First-principles data

HSE06-D3(BJ)//r2SCAN+rVV10 run on chlorinated monoclinic HfO2(-111) slab with a terminal Cl density of 2.3 nm⁻² and a bridging Cl density of 6.9 nm⁻², tetrakis(tert-butoxo)hafnium adsorbed, 1.31 nm² surface unit cell (remark: not checked against measurements; includes the strain of a crowded layer) finished: ΔE_ads for the molecularly adsorbed state (negative = stable) = -1.20 eV
transition-state theory on HSE06-D3(BJ)//r2SCAN+rVV10 run on Si-H-terminated α-cristobalite SiO2(101) (4.9 groups/nm²), Mo(CO)6 adsorbed, 1.63 nm² supercell, gas pressure 10 Pa (remark: not checked against measurements) finished: base-10 logarithm of the equilibrium fractional coverage of the intact adsorbate at 250 °C, without reactions = -8.5
optB88-vdW//r2SCAN+rVV10 run on bare (110) face of molybdenum, reaction C4H9S* → C4H9* + S* at a full inhibitor layer of butanethiol (bound by BuSH → C4H9S* + ½ H2; 5.9 per nm²), 1.54 nm² surface unit cell (remark: r2SCAN+rVV10 missed its lab check on layers' densities and losses; the products may lie far above their lowest places) finished: reaction energy with products adsorbed = -0.14 eV
r2SCAN+rVV10 run on hydroxylated h-La2O3(0001) with 10.0 OH nm⁻², reaction Hf(NMe2)4 → Hf(NMe2)3* + NMe2* (Hf(NMe2)4 = tetrakis(dimethylamido)hafnium), 1.20 nm² surface unit cell (remark: not checked against measurements; the slab has a lower form; the surface has many forms, and lower ones may exist) finished: ΔE, separated reactants → adsorbed products = -1.52 eV
r2SCAN+rVV10 run on bare (110) face of tungsten, MoCl5 adsorbed on a full inhibitor layer of (3-aminopropyl)triethoxysilane (bound by APTES → SiC7H18NO2* + C2H5O*; 1.3 per nm²), 1.48 nm² surface unit cell (remark: not checked against measurements; the adsorbed precursor is ionized, so this holds only at about one per cell; the reference layer relaxed to a lower form) finished: ΔE_ads for the molecularly adsorbed state (negative = stable) = -2.74 eV
transition-state theory on rev-vdW-DF2//r2SCAN+rVV10 run on bare TiN(100), reaction C2H5O* → C2H5* + O* at a full inhibitor layer of ethanol (bound by EtOH → C2H5O* + ½ H2; 6.7 per nm²), 1.78 nm² cell (remark: r2SCAN+rVV10 missed its lab check on layers' densities and losses; the products may lie far above their lowest places; with estimated vibrations) finished: log10(k_−1/s⁻¹) for the reverse step at 250 °C = 3.1
transition-state theory on r2SCAN+rVV10 run on a-Al2O3 with a surface OH coverage of 7.2 per nm², reaction C10H23Si* + H2 → C10H24Si + H* at a full inhibitor layer of (dimethylamino)dimethyl(octyl)silane (bound by SiMe2(nOct)(NMe2) + H* → SiC10H23* + C2H7N; 2.7 per nm²), 1.11 nm² supercell, gas pressure 10 Pa (remark: this method missed its lab check on layers' densities and losses; a lower path may exist; crowded by its periodic images; includes a surface proton's move; one patch of a glass that a learned potential made; other bonds change too; the slab has a lower form; with estimated vibrations) finished: lg(A/s⁻¹) for the forward reaction of the adsorbed reactant, T = 250 °C = 11.4, log10(k/s⁻¹) from the adsorbed state at 250 °C = -11.4
r2SCAN+rVV10 run on amorphous Si3N4 with 4.3 NH2 and 4.3 NH per nm², carrying the product of N-H* + Ru(cymene)(chd) → N-Ru(cymene)(chd·H)*, reaction Ru(cymene)(chd·H)* + H2 → RuH(cymene)(chd·H)* + H* (with that H on an atom that held the fragment), 1.16 nm² surface unit cell (remark: not checked against measurements; a lower path may exist; its edge-sharing tetrahedra may be unusually reactive; one patch of a glass that a learned potential made; the reference surface relaxed to a lower form; the slab has a lower form; the surface rearranged as it relaxed) finished: Ea from the adsorbed state = 1.01 eV, TS energy relative to separated reactants = 0.90 eV
r2SCAN+rVV10 run on amorphous WO3 surface bearing 4.1 OH groups per square nanometer, a model of the native oxide on W metal, reaction O-H* + Ru(chd)(CO)3 → O-Ru(CO)3(chd·H)* (Ru(chd)(CO)3 = tricarbonyl(1,3-cyclohexadiene)ruthenium), 1.46 nm² surface unit cell (remark: not checked against measurements; one patch of a glass that a learned potential made) finished: ΔE, separated reactants → adsorbed products = -0.87 eV
r2SCAN+rVV10 run on bare (0001) face of ruthenium, reaction HfCp2Me2 → C12H15Hf* + H* (by C-H scission; HfCp2Me2 = bis(cyclopentadienyl)dimethylhafnium) at a full inhibitor layer of aniline (bound by aniline → C6H6N* + ½ H2; 1.9 per nm²), 1.57 nm² surface unit cell finished: reacting C–H bond distance at the saddle point = 1.46 angstrom, reacting H–Ru bond distance at the saddle point = 1.65 angstrom, reacting C–Ru bond distance at the saddle point = 2.11 angstrom
rev-vdW-DF2//r2SCAN+rVV10 run on bare Cu(111), reaction C8H18O3P* + H2O → OctPO3H2 + OH* at a full inhibitor layer of octylphosphonic acid (bound by OctPO3H2 → PC8H18O3* + ½ H2; 5.4 per nm²), 1.48 nm² cell (remark: r2SCAN+rVV10 missed its lab check on layers' densities and losses; other bonds change too) finished: ΔE, separated reactants → adsorbed products = 0.54 eV, reaction energy from the separated reactants to the separated products = 1.34 eV, desorption energy E_des of the gas-phase product = 0.81 eV
r2SCAN+rVV10 run on (2×1)-reconstructed Si(100) with each dimer capped by one NH2 and one H (NH2 groups all on the same side of the row), reaction N-H* + MoO2Cl2 → N-MoO2Cl* + HCl, 1.18 nm² surface unit cell (remark: not checked against measurements; the adsorbed by-product has given its proton to another atom) finished: ΔE, separated reactants → adsorbed products = -0.92 eV, desorption energy E_des of the gas-phase product = 0.90 eV